Computed values

formula & symmetry & system & method & lowest optical phonon at the zone centre (negative if imaginary) [cm⁻¹] \\
\hline
BaSrS2O8 & R-3 & - & MACE-MPA-0+D3(BJ) (machine-learned potential) & 67.02 \\
SrGaB$_2$O$_6$ & R$\bar{3}$, No. 148 & biaxially strained by -1% in the (0001) plane & PET-OMat-S (machine-learned potential) & 122.1 \\